Simulation summary

niobium boride Nb3B2 (space group P4/mbm), (210) surface plane by DFT-r2SCAN → work function 4.39 eV; vs observed: Nb3B2 (P4/mbm): work function 3.37 eV (298 K)
VNiGe (space group Pnma) by DFT-r2SCAN → volume 13.2 Å³ per atom
Ni3Si (trinickel silicide) (space group P63/mmc), (20-21) surface plane, spin-unpolarized by DFT-r2SCAN → surface energy 2.25 J/m²
Zr5AgSn3 intermetallic (space group P63/mcm) by DFT-r2SCAN → magnetic moment 0.00 μB per atom